Crystal, Symmetry, Theory, Result
Ag2CdSe2, "P2_1, No. 4", r2SCAN+rVV10, atomic volume 23.0 Å³ per atom
Ag8O7, "I-4m2, No. 119", r²SCAN, ρ_calc 7.19 g cm⁻³; decomposition energy ΔE_d (compound minus competing phases) 66 meV atom⁻¹; cohesive energy per atom 2.94 eV/atom; N(E_F) 0.37 per eV per atom